First-principles data

| crystal | space group | system | method | remark | result | observed |
|---|---|---|---|---|---|---|
| tungsten hemiboride(101) slab | I4/mcm | slab thickness = 5.4 Å | DFT (LDA) | - | vacuum work function 4.26 eV | - |
| ordered Sc0.5Al0.5N | Pmn21 | - | DFT-PBE | - | volume 12.2 A^3/atom | - |
| AgHF2 | R-3m | (11-20) surface, 5.6 Å film | DFT-PBEsol | - | film thickness t from the outermost nuclear positions 3.572 Å; minimum interatomic distance 1.138 Å | - |
| CuPt-ordered Ga2PAs | R3m | (11-20) surface, 7.8 Å film | HSE06@PBE | - | valence band maximum below the vacuum level 5.50 eV | - |
| InGaS2 | - | neutral Ga vacancy in a sheet, 36-atom cell | PBE+D3 | doubtful: the smearing may have much effect on the result | net magnetic moment of the simulation cell (spin only) 0.000 μB; maximum spin magnetic moment on a single atom 0.000 μB | - |
| MoWSi4 | Cmmm | - | DFT-PBE | - | avg. distance from Mo to its 10 NNs 2.626 Å | - |
| boron monoarsenide | P63/mmc | nanosheet, 2 monolayers | DFT (LDA) | - | valence band maximum below the vacuum level 5.08 eV | - |
| B2NAs | Cm | - | optB88-vdW | - | DOS near E_F (about ±0.4 eV) 0.036 states/eV per atom | - |
| β-trigermanium tetranitride(0001) slab | P63/m | slab thickness = 4.6 Å | DFT-HSE06 | - | electron affinity 5.37 eV | - |
| LiCaN | Pnma | (010) surface, 7.3 Å film | DFT-r2SCAN | - | valence band maximum below the vacuum level 3.08 eV | - |
| cobalt metal | - | film with its surfaces parallel to the (111) planes, thickness of about 8 Å, with substitution of the outermost Co by Ru | DFT-PBE | - | DOS near E_F (about ±0.2 eV) 1.675 states/eV per atom; DOS spin polarization near E_F -12.52 %; maximum spin magnetic moment on a single atom 1.478 μB | - |
| MnSb4 | - | film with its surfaces parallel to the (110) planes, thickness of about 8 Å, with substitution of the outermost Sb by P | DFT-PBE | - | average distance from each atom to its closest neighbor 2.494 Å; z_max − z_min of the atomic positions 6.311 Å; minimum distance d_min from a substitution site to any atom in the rest of the slab 2.332 Å | - |
| ordered Sn0.5Ge0.5(0001) slab | R-3m | 21.5 Å slab, dangling bonds saturated with H | DFT-PBE | - | z_max − z_min of the non-H nuclei in the slab 18.52 Å; d_min (non-H atoms only) 2.488 Å | - |
| rutile tin(IV) oxide | - | neutral Sn monovacancy (VSn), simulation box of 24 atoms | DFT (LDA) | - | computed largest spacing between adjacent energy levels near the Fermi level 1.285 eV; computed electronic gap between occupied and empty levels 0.000 eV | SnO2 (P42/mnm): band gap 3.6 eV (n-type) |
| VBr3 | R-3 | sheet, 2 layers | rev-vdW-DF2 | - | magnetic moment per atom 0.50 Bohr magnetons per atom | - |
| PdNi(11-20) slab | R-3m | slab thickness = 5.3 Å | DFT-PBE | - | vacuum work function 4.53 eV | - |
| CrWSe4 | P-6m2 | - | DFT-PBE | - | computed largest spacing between adjacent energy levels near the Fermi level 0.302 eV; computed electronic gap between occupied and empty levels 0.302 eV | - |
| germanium(311) slab | - | 7.0 Å slab, dangling bonds saturated with H | DFT-PBEsol | - | electron affinity 3.44 eV | - |
| Ni3PtFe2 | P4/mmm | - | DFT-PBEsol | - | bulk elastic modulus 225 GPa | - |
| Cu4CdZnSn2S8 | P-42m | V substituting for Sn (site 2 of 2), 1 in 4 | DFT-PBEsol | - | computed electronic gap between occupied and empty levels 0.000 eV | - |
| NbTa2HfO8 | Imm2 | - | DFT-PBE | - | DOS near E_F (about ±0.4 eV) 0.373 states/eV per atom | - |
| ScYN2 | P4/nmm | - | DFT-HSE06 | - | computed VBM–CBM gap 1.04 eV | - |
| NiPtGeSi | P4mm | - | MACE-MPA-0 (machine-learned potential) | - | lowest zone-centre optic mode frequency (negative when imaginary) 64.54 cm⁻¹ | - |
| NiCo5Fe6 | Cmmm | - | EAM (force field) | - | G_H 63.87 GPa; E_VRH 171.1 GPa; Poisson's ratio (Voigt–Reuss–Hill average) 0.340; polycrystalline longitudinal elastic wave velocity v_l 5.607 km/s; isotropic aggregate V_S 2.764 km/s; elastic Debye temperature θ_D 410.6 K | - |